Within r²SCAN+rVV10 with HSE06 band edges, the Nb2O5(100)/Pb(111) interface is found to have a φ_Bn of 0.33 eV.
the interface between TixSi1−xO2 (x = 0.6) and InGaAs2 was studied in r²SCAN with hybrid band edges (remark: a learned potential made the glass; this method failed its lab check), where its electron barrier from InGaAs2 into Ti0.6Si0.4O2 equals 2.17 eV and its hole barrier from InGaAs2 into Ti0.6Si0.4O2 equals 3.428 eV.
Within r²SCAN with HSE06 band edges, PdCoO2 on InGaP2(110) (remark: this method failed a lab check: a barrier's change between two contacts on one III–V crystal; this method failed a lab check: a barrier's change between two nitrides or other such compounds on Si or Ge) is found to have a φ_Bn of 0.80 eV and a φ_Bp of 0.94 eV.
C impurity on a mixed (Ge,Si) site at the interface between NiSi0.5Ge0.5(010) and Si0.5Ge0.5(001) (1.62×10¹⁴ cm⁻²) was studied in DFT-r2SCAN (remark: another sort of site lies lower; an idealized interface; this method failed its lab check), where its electron SBH equals 0.52 eV and its Schottky barrier height to p-type material, φ_Bp equals 0.08 eV.